Computed values

1. one Cr atom on free-standing monolayer 1H-MoS2 with O in place of both S atoms of one column, where it lands: r2SCAN+rVV10 Bader charge of Cr 1.08 e, Hirshfeld moment of Cr 3.86 μB, net spin moment 4 μB, shortest Cr-O distance 1.84 Å, shortest Cr-S distance 2.45 Å, shortest Cr-Mo distance 2.68 Å
2. one Cr atom on free-standing monolayer 1T-SnS2 with one S vacancy in the upper face, where it lands from above: r2SCAN+rVV10 Bader charge of Cr 1.04 e, Hirshfeld moment of Cr 2.80 μB, net spin moment 2 μB, shortest Cr-S distance 2.32 Å, shortest Cr-Sn distance 2.56 Å
3. Al (Fm-3m), cleavage through a sheet of Cr on Al sites in the (111) plane, 3.63 Cr per nm² or 1 per 4 primitive cells of the plane, neutral cell, cut between atomic planes 2.30 Å apart, with Cr on the relaxed surface after cleaving: r2SCAN Bader charge of Cr 0.10 e, shortest Cr-Al distance 2.735 Å, height of Cr above the outermost host atom -0.12 Å, magnetic moment of Cr 3.12 μB
4. free-standing defect-free graphene with one Cr adatom, at 4% biaxial tensile strain, where it lands: r2SCAN+rVV10 Bader charge of Cr 0.39 e, shortest Cr-C distance 2.36 Å